First-principles data

| Formula | System | Method | Remark | Result |
|---|---|---|---|---|
| amorphous silicon oxycarbide with 9% C and no H (modelled as Si42C10O64) | reaction Si-O + HF → Si-F + H-O of one molecule with one Si-O bond, at one 1.63 Å bond picked as typical, with the attacked Si bonded to 4 O, and the leaving O to 2 Si at an angle of 134° to the bond | r2SCAN+rVV10 | the glass is a bond-switching model | ZPVE contribution to the reactant-complex energy (w.r.t. the infinitely separated molecule and glass) 0.08 eV |
| amorphous Si2N2O | reaction Si-N + H2O → Si-OH + H-N of one molecule with one Si-N bond, at one 1.79 Å bond picked for a low transition state, with the attacked Si bonded to 4 N, and the leaving N to 3 Si at angles of 93° and 156° to the bond | r2SCAN+rVV10 | a learned potential made the glass | ZPVE contribution to the reactant-complex energy (w.r.t. the infinitely separated molecule and glass) 0.11 eV; zero-point vibrational energy (ZPVE) correction to the saddle-point energy relative to the free molecule and the gas-free glass 0.01 eV; reaction-energy zero-point correction ΔZPE (free gas and pristine glass as reference) 0.13 eV |
| hydrogenated amorphous silicon carbonitride (SiCN:H) with 39% H (modelled as Si36N22C28H54) | reaction Si-H + H2O → Si-OH + H2 of one molecule with one Si-H bond, at one 1.5 Å bond picked as typical, with the attacked Si bonded to 1 H, 1 N and 2 C, and the leaving H to 1 Si | r2SCAN+rVV10 | the glass is a bond-switching model | ZPVE contribution to the reactant-complex energy (w.r.t. the infinitely separated molecule and glass) 0.05 eV; zero-point vibrational energy (ZPVE) correction to the saddle-point energy relative to the free molecule and the gas-free glass -0.04 eV; ZPVE correction to the reaction energy (free molecule and guest-free glass as reactants, by-product released to the gas phase) -0.15 eV |
| phosphosilicate glass with one P to eight Si (modelled as Si32P4O74) | reaction Si-O + HBr → Si-Br + H-O of one molecule with one Si-O bond, at one 1.63 Å bond picked for a low transition state, with the attacked Si bonded to 4 O, and the leaving O to 2 Si at an angle of 127° to the bond | r2SCAN+rVV10 | the glass is a bond-switching model | ZPVE contribution to the reactant-complex energy (w.r.t. the infinitely separated molecule and glass) 0.05 eV; reaction-energy zero-point correction ΔZPE (free gas and pristine glass as reference) 0.13 eV |
| HfAl2O5 (amorphous) | reaction Hf-O + H2O → Hf-OH + H-O of one molecule with one Hf-O bond, one typical site with d(Hf–O) = 2 Å, CN(attacked Hf) = 7 O, CN(leaving O) = 1 Al + 2 Hf, angles at O = 103° and 121° to this bond | r2SCAN+rVV10 | a learned potential made the glass | ZPVE contribution to the reactant-complex energy (w.r.t. the infinitely separated molecule and glass) 0.13 eV |
| BPSG oxide with atomic ratios B/Si = 3/14 and P/Si = 2/14 (simulation cell Si28B6P4O75) | reaction B-O + HF → B-F + H-O of one molecule with one B-O bond, one representative 1.36 Å B–O bond in a 127° B–O–Si linkage, with 3 O ligands on the attacked B and 1 B and 1 Si on the leaving O | r2SCAN+rVV10 | the glass is a bond-switching model | ZPVE contribution to the reactant-complex energy (w.r.t. the infinitely separated molecule and glass) 0.07 eV |
| organosilicate glass (SiCOH) with CH2 as a quarter of its bridges (modelled as Si32C16O48H32) | reaction Si-O + HCl → Si-Cl + H-O of one molecule with one Si-O bond, at one 1.62 Å bond picked as typical, with the attacked Si bonded to 3 O and 1 C, and the leaving O to 2 Si at an angle of 142° to the bond | r2SCAN+rVV10 | the glass is a bond-switching model | ZPVE contribution to the reactant-complex energy (w.r.t. the infinitely separated molecule and glass) 0.06 eV |
| amorphous SiBCN (hydrogen content 8 at.%, cell composition Si28B24N54C8H10) | reaction B-N + H2 → B-H + H-N of one molecule with one B-N bond, at one 1.55 Å bond of the attacked BN3 unit, selected for low transition-state energy, the leaving N bound to 2 B and 1 Si at 105° and 118° from the bond | r2SCAN+rVV10 | the glass is a bond-switching model; this glass's gap and easiest reactions may be those of defects | ZPVE contribution to the reactant-complex energy (w.r.t. the infinitely separated molecule and glass) 0.05 eV; zero-point vibrational energy (ZPVE) correction to the saddle-point energy relative to the free molecule and the gas-free glass 0.12 eV; reaction-energy zero-point correction ΔZPE (free gas and pristine glass as reference) 0.33 eV |
| sp²-bonded amorphous BN | reaction B-N + H2 → B-H + H-N of one molecule with one B-N bond, one bond selected for low E_TS, r = 1.48 Å, CN(attacked B) = 3 N, CN(leaving N) = 3 B, θ(B–N–B) = 102° and 143° relative to the bond | r2SCAN+rVV10 | the glass is a bond-switching model | ZPVE contribution to the reactant-complex energy (w.r.t. the infinitely separated molecule and glass) 0.05 eV |
| SiN:H (amorphous, H content 20 at.%, model Si44N62H26) | reaction Si-H + CH3OH → Si-OCH3 + H2 of one molecule with one Si-H bond, cleavage of one 1.49 Å bond chosen for a low-lying product, between an attacked Si bonded to 1 H and 3 N and a leaving H bonded to 1 Si | r2SCAN+rVV10 | the glass is a bond-switching model | ZPVE contribution to the reactant-complex energy (w.r.t. the infinitely separated molecule and glass) 0.04 eV; zero-point vibrational energy (ZPVE) correction to the saddle-point energy relative to the free molecule and the gas-free glass -0.04 eV; ZPVE correction to the reaction energy (free molecule and guest-free glass as reactants, by-product released to the gas phase) -0.19 eV |
| Al2SiO5 (amorphous) | reaction Al-O + HF → Al-F + H-O of one molecule with one Al-O bond, one typical site with d(Al–O) = 1.8 Å, CN(attacked Al) = 4 O, CN(leaving O) = 1 Si + 2 Al, angles at O = 92° and 138° to this bond | r2SCAN+rVV10 | a learned potential made the glass; other bonds change too | ZPVE contribution to the reactant-complex energy (w.r.t. the infinitely separated molecule and glass) 0.07 eV |
| SrTiO3 (amorphous) | reaction Sr-O + H2O → Sr-OH + H-O of one molecule with one Sr-O bond, one representative site: d(Sr–O) = 2.65 Å, attacked Sr neighbors 7 O, leaving O neighbors 1 Ti + 3 Sr, ∠Sr–O–X = 101°, 116°, 125° from this bond | r2SCAN+rVV10 | a learned potential made the glass; other bonds change too | ZPVE contribution to the reactant-complex energy (w.r.t. the infinitely separated molecule and glass) 0.08 eV; reaction-energy zero-point correction ΔZPE (free gas and pristine glass as reference) 0.10 eV |
| amorphous organosilicate dielectric (SiCOH) averaging 0.67 methyl groups per silicon atom (simulated as Si27C18O45H54) | reaction Si-CH3 + H2S → Si-SH + CH4 of one molecule with one Si-CH3 bond, one bond chosen for product stability, 1.84 Å long, coordination 3 O + 1 C at the attacked Si and 3 H + 1 Si at the leaving C, angles to the bond at that C 110°, 111°, 111° | r2SCAN+rVV10 | the glass is a bond-switching model | ZPVE contribution to the reactant-complex energy (w.r.t. the infinitely separated molecule and glass) 0.04 eV; zero-point vibrational energy (ZPVE) correction to the saddle-point energy relative to the free molecule and the gas-free glass 0.02 eV; ZPVE correction to the reaction energy (free molecule and guest-free glass as reactants, by-product released to the gas phase) 0.08 eV |
| Hf2Si2O5N2 (amorphous) | reaction Si-N + H2O → Si-OH + H-N of one molecule with one Si-N bond, at one 1.78 Å bond picked for a low transition state and for a low product, with the attacked Si bonded to 3 O and 1 N, and the leaving N to 3 Si at angles of 116° and 120° to the bond | r2SCAN+rVV10 | a learned potential made the glass | ZPVE contribution to the reactant-complex energy (w.r.t. the infinitely separated molecule and glass) 0.10 eV; reaction-energy zero-point correction ΔZPE (free gas and pristine glass as reference) 0.13 eV |
| GeO2 (amorphous) | reaction Ge-O + HF → Ge-F + H-O of one molecule with one Ge-O bond, attack on the Ge of an GeO4 unit at one 1.73 Å bond chosen for a low saddle point, leaving O shared by 2 Ge with a bridging angle of 130° | r2SCAN+rVV10 | a learned potential made the glass | ZPVE contribution to the reactant-complex energy (w.r.t. the infinitely separated molecule and glass) 0.08 eV |
| organosilicate glass (SiCOH) with one methyl group to each Si (modelled as Si22C22O33H66) | reaction Si-O + NH3 → Si-NH2 + H-O of one molecule with one Si-O bond, at one 1.62 Å bond picked as typical, with the attacked Si bonded to 3 O and 1 C, and the leaving O to 2 Si at an angle of 150° to the bond | r2SCAN+rVV10 | the glass is a bond-switching model | ZPVE contribution to the reactant-complex energy (w.r.t. the infinitely separated molecule and glass) 0.06 eV; zero-point vibrational energy (ZPVE) correction to the saddle-point energy relative to the free molecule and the gas-free glass 0.03 eV; reaction-energy zero-point correction ΔZPE (free gas and pristine glass as reference) 0.06 eV |